Calculations on the reaction O-InMe2* + H2O → O-InMe(OH)* + CH4 (co-reactant's ligand exchange; following O-H* + InMe3 → O-InMe2* + CH4; the grafted In is bonded to one O and one OH of the surface) on hydroxylated (111) surface of bixbyite-type In2O3, bearing 3.4 bridging OH groups per square nanometre (1.78 nm² cell) with transition-state theory on rev-vdW-DF2//r2SCAN+rVV10 (remark: r2SCAN+rVV10 missed its lab check on barriers; a higher saddle may lie on the way; the barrier may be largely the molecule's release from another site) yield a log10 of the rate of crossing the barrier in s⁻¹ (from the gas at 1 Torr, per free site, 200 °C) of -2.4, a log10 of the rate of crossing the barrier in s⁻¹ (from the gas at 1 Torr, per free site, 300 °C) of -1.5, a log10 of the rate of crossing the barrier in s⁻¹ (from the gas at 1 Torr, per free site, 400 °C) of -0.9, a log10 of the rate constant of crossing the barrier in s⁻¹ (from the adsorbed state, 100 °C) of -4.3, a log10 of the rate constant of crossing the barrier in s⁻¹ (from the adsorbed state, 200 °C) of -0.5 and a log10 of the rate constant of crossing the barrier in s⁻¹ (from the adsorbed state, 300 °C) of 1.9.
With r²SCAN, we obtain for C_Al–Y_Al in α-aluminum oxide (charge +1, C1 symmetry, local vibrational mode: the highest of 3) a share of the mode's kinetic energy (on the defect's C) of 0.75, a share of the mode's kinetic energy (on an O 1.29 Å from the defect's C, the higher in share of 2 such) of 0.13, a share of the mode's kinetic energy (on an O 1.29 Å from the defect's C, the lower in share of 2 such) of 0.09 and an angle of the motion from the c axis (for the defect's C) of 89 degrees.
With ωB97X-D3(BJ), we obtain for the prereaction complex for the ligand exchange RuF5(g) + Si2H6(g) → RuHF4(g) + SiH3SiH2F(g) (quartet) a Si-F distance (bond that the reaction forms) of 2.85 Å and a Si-F Mayer bond order (bond that the reaction forms) of 0.03.
With HSE06 ΔSCF on r2SCAN+rVV10 geometries, we obtain for a Si atom (in C5H13OSi; bonded to O and 2 C, and to O of the surface) of the adsorbed product of the step O-SiMe2(NMe2)* + iPrOH → O-SiMe2(OiPr)* + HNMe2 (earlier: SiMe2(NMe2)2 binds at O-H and loses NMe2 as HNMe2) on α-cristobalite SiO2 (101) with silanol number αOH = 4.9 nm⁻² (single silanols) (coverage 0.61 per nm²) (remark: its lab check passed, but had no case like this; the product may have lower forms) a core-level Si 2p3/2 binding energy (from the vacuum level of the adsorbate-free surface, calibrated to one measured line) of 107.60 eV and a core-level Si 2p3/2 binding-energy shift (relative to the substrate's own line) of -1.09 eV.
Calculations on a free-standing 0.98 nm diameter [111] nanowire of cobalt monosilicide (CoSi) (P213) (54 atoms per repeat, as Co27Si27, 300 K, current along the wire) with PBEsol on rescaled r2SCAN geometries (remark: not checked against measurements; partly reconstructed from the ideal cut; the k-mesh may miscount a channel) yield a ballistic conductance (Fermi level shifted by -0.2 eV) of 1.95 G₀, a ballistic conductance (Fermi level shifted by -0.1 eV) of 1.72 G₀, a ballistic conductance (Fermi level shifted by +0.1 eV) of 1.19 G₀ and a ballistic conductance (Fermi level shifted by +0.2 eV) of 1.43 G₀.
With HSE06 on r2SCAN geometries, we obtain for a Ga atom (bonded to 4 O at 1.81 to 1.89 Å) (the higher in coupling of 2 such) in amorphous In-Ga-Zn oxide (In:Ga:Zn = 1:3:2) (defect-free, quenched sample 7) (remark: such values missed their lab check; a learned potential made the glass; the sign means little, as η is near 1) a quadrupole coupling C_Q of ⁷¹Ga of 14.7 MHz.
Calculations on the aqueous equilibrium [Si(C2H4NO2)(OH)4]⁻ + H2O ⇌ [Si(C2H4NO2)(OH)5]²⁻ + H⁺ (ligand, in any protonation state: glycinate) with ωB97M-V/C-PCM//B3LYP-D4 with no outer waters and a literature proton hydration energy (remark: the same calculation in ωB97M-V/SMD missed its lab check) yield a pKa at 25 °C of 25.7.
With LAK on r2SCAN geometries, we obtain for Si3Ge (P-4m2) with P on 6.25% of the Ge sites (7.5×10²⁰ cm⁻³) (ordered alloy, periodic array of neutral dopants, at the undoped r2SCAN lattice, no spin-orbit coupling) (remark: not checked against measurements) an energy of the conduction valley at 0.33 of the way from Γ to Z relative to the band edge (undoped host) of 0.156 eV and a change on doping in the energy of the conduction valley at 0.33 of the way from Γ to Z relative to the band edge of 0.011 eV.